Computed values

Calculations on NdTl3 in Pm-3m with r2SCAN yield a N_5d(EF) of Nd in states/(eV·Nd atom) of 0.68, a N_6s(EF) of Tl in states/(eV·Tl atom) of 0.068 and a N_6p(EF) of Tl in states/(eV·Tl atom) of 0.31.
With r2SCAN, we obtain for In₂Au₃Pd₂ in C2/m, No. 12 a N_4d(EF) of Pd in states/(eV·Pd atom) of 0.20, a N_5d(EF) of Au in states/(eV·Au atom) of 0.080, a N_5s(EF) of In in states/(eV·In atom) of 0.11 and a N_5p(EF) of In in states/(eV·In atom) of 0.32.
Calculations on Sc₄AsPTe₂ in P2/m, No. 10 with r2SCAN yield a N_3d(EF) of Sc in states/(eV·Sc atom) of 0.80, a N_4s(EF) of As in states/(eV·As atom) of 0.004, a N_4p(EF) of As in states/(eV·As atom) of 0.057, a N_3p(EF) of P in states/(eV·P atom) of 0.049, a N_5s(EF) of Te in states/(eV·Te atom) of 0.004 and a N_5p(EF) of Te in states/(eV·Te atom) of 0.082.
With r2SCAN, we obtain for Ni₂₀Y₆P₁₃ in P6̄, No. 174 a N_4d(EF) of Y in states/(eV·Y atom) of 0.57, a N_3d(EF) of Ni in states/(eV·Ni atom) of 0.61 and a N_3p(EF) of P in states/(eV·P atom) of 0.31.
With r²SCAN+rVV10, we obtain for InZn₄Se₅ in R3m, No. 160 a N_3d(EF) of Zn in states/(eV·Zn atom) of 0.002, a N_5s(EF) of In in states/(eV·In atom) of 0.34, a N_5p(EF) of In in states/(eV·In atom) of 0.084 and a N_4p(EF) of Se in states/(eV·Se atom) of 0.093.
With r2SCAN, we obtain for Sn₄Zn₄La₃ in C2/m, No. 12 a N_5d(EF) of La in states/(eV·La atom) of 0.62, a N_4f(EF) of La in states/(eV·La atom) of 0.083, a N_3d(EF) of Zn in states/(eV·Zn atom) of 0.008, a N_5s(EF) of Sn in states/(eV·Sn atom) of 0.011 and a N_5p(EF) of Sn in states/(eV·Sn atom) of 0.18.
With r2SCAN, we obtain for Ag4Au4In in I4/mmm a N_4d(EF) of Ag in states/(eV·Ag atom) of 0.047, a N_5d(EF) of Au in states/(eV·Au atom) of 0.079, a N_5s(EF) of In in states/(eV·In atom) of 0.14 and a N_5p(EF) of In in states/(eV·In atom) of 0.49.
With r2SCAN, we obtain for Pt2AuB2 in I4/mmm a N_5d(EF) of Pt in states/(eV·Pt atom) of 0.15, a N_5d(EF) of Au in states/(eV·Au atom) of 0.062 and a N_2p(EF) of B in states/(eV·B atom) of 0.15.
With r2SCAN, we obtain for MnPt2Cu in I4/mmm a N_3d(EF) of Mn in states/(eV·Mn atom) of 0.26, a N_5d(EF) of Pt in states/(eV·Pt atom) of 0.31 and a N_3d(EF) of Cu in states/(eV·Cu atom) of 0.15.
Calculations on SrMnFeP2 in I-4m2 with r2SCAN yield a N_4d(EF) of Sr in states/(eV·Sr atom) of 0.12, a N_3d(EF) of Mn in states/(eV·Mn atom) of 0.071, a N_3d(EF) of Fe in states/(eV·Fe atom) of 1.07 and a N_3p(EF) of P in states/(eV·P atom) of 0.044.
Calculations on Fe4Pd5Pt in P4/mmm with r2SCAN yield a N_3d(EF) of Fe in states/(eV·Fe atom) of 0.82, a N_4d(EF) of Pd in states/(eV·Pd atom) of 0.27 and a N_5d(EF) of Pt in states/(eV·Pt atom) of 0.76.
Calculations on CuPtRhTi in F4̄3m, No. 216 with r2SCAN yield a N_3d(EF) of Ti in states/(eV·Ti atom) of 0.48, a N_4d(EF) of Rh in states/(eV·Rh atom) of 0.26, a N_5d(EF) of Pt in states/(eV·Pt atom) of 0.14 and a N_3d(EF) of Cu in states/(eV·Cu atom) of 0.041.
With r²SCAN+U, we obtain for Rh₂PdCoO₆ in Cmmm, No. 65 a N_3d(EF) of Co in states/(eV·Co atom) of 0.049, a N_4d(EF) of Pd in states/(eV·Pd atom) of 0.56, a N_4d(EF) of Rh in states/(eV·Rh atom) of 1.19 and a N_2p(EF) of O in states/(eV·O atom) of 0.31.
With r2SCAN, we obtain for RhO₅P in C2/c, No. 15 a N_4d(EF) of Rh in states/(eV·Rh atom) of 0.78, a N_3p(EF) of P in states/(eV·P atom) of 0.009 and a N_2p(EF) of O in states/(eV·O atom) of 0.23.
With r²SCAN+rVV10, we obtain for Ba2InZrS5 in Cmc21 a N_5d(EF) of Ba in states/(eV·Ba atom) of 0.044, a N_5s(EF) of In in states/(eV·In atom) of 0.17, a N_5p(EF) of In in states/(eV·In atom) of 0.039, a N_4d(EF) of Zr in states/(eV·Zr atom) of 0.82 and a N_3p(EF) of S in states/(eV·S atom) of 0.049.
With r2SCAN, we obtain for Yb2CdGe2 in P4/mbm a N_5d(EF) of Yb in states/(eV·Yb atom) of 0.53, a N_4f(EF) of Yb in states/(eV·Yb atom) of 1.08, a N_4d(EF) of Cd in states/(eV·Cd atom) of 0.016, a N_4s(EF) of Ge in states/(eV·Ge atom) of 0.014 and a N_4p(EF) of Ge in states/(eV·Ge atom) of 0.33.
With r2SCAN, we obtain for Ta₆EuO₁₆ in Amm2, No. 38 a N_5d(EF) of Eu in states/(eV·Eu atom) of 0.008, a N_4f(EF) of Eu in states/(eV·Eu atom) of 3.93, a N_5d(EF) of Ta in states/(eV·Ta atom) of 0.049 and a N_2p(EF) of O in states/(eV·O atom) of 0.003.
With r²SCAN+rVV10, we obtain for VNb₂Se₆ in P1̄, No. 2 a N_4d(EF) of Nb in states/(eV·Nb atom) of 0.25, a N_3d(EF) of V in states/(eV·V atom) of 1.00 and a N_4p(EF) of Se in states/(eV·Se atom) of 0.11.
With r2SCAN, we obtain for Pd6Au3Te in P21/m a N_4d(EF) of Pd in states/(eV·Pd atom) of 0.38, a N_5d(EF) of Au in states/(eV·Au atom) of 0.12, a N_5s(EF) of Te in states/(eV·Te atom) of 0.066 and a N_5p(EF) of Te in states/(eV·Te atom) of 0.51.
With r2SCAN, we obtain for Al₄GaMo in Cmc2₁, No. 36 a N_4d(EF) of Mo in states/(eV·Mo atom) of 0.59, a N_4s(EF) of Ga in states/(eV·Ga atom) of 0.031, a N_4p(EF) of Ga in states/(eV·Ga atom) of 0.11 and a N_3p(EF) of Al in states/(eV·Al atom) of 0.15.
Calculations on Ca2GaAl in P4/mmm with r2SCAN yield a N_3d(EF) of Ca in states/(eV·Ca atom) of 0.32, a N_4s(EF) of Ga in states/(eV·Ga atom) of 0.036, a N_4p(EF) of Ga in states/(eV·Ga atom) of 0.47 and a N_3p(EF) of Al in states/(eV·Al atom) of 0.48.
With r2SCAN, we obtain for AlPd₂Sc in P6₃/mmc, No. 194 a N_3d(EF) of Sc in states/(eV·Sc atom) of 0.96, a N_4d(EF) of Pd in states/(eV·Pd atom) of 0.16 and a N_3p(EF) of Al in states/(eV·Al atom) of 0.93.
Calculations on Ni₄La₃Si₄ in Immm, No. 71 with r2SCAN yield a N_5d(EF) of La in states/(eV·La atom) of 0.84, a N_4f(EF) of La in states/(eV·La atom) of 0.084, a N_3d(EF) of Ni in states/(eV·Ni atom) of 0.71 and a N_3p(EF) of Si in states/(eV·Si atom) of 0.57.
With r2SCAN, we obtain for In₄Ir₂La₃ in P6̄, No. 174 a N_5d(EF) of La in states/(eV·La atom) of 0.57, a N_4f(EF) of La in states/(eV·La atom) of 0.073, a N_5d(EF) of Ir in states/(eV·Ir atom) of 0.34, a N_5s(EF) of In in states/(eV·In atom) of 0.026 and a N_5p(EF) of In in states/(eV·In atom) of 0.46.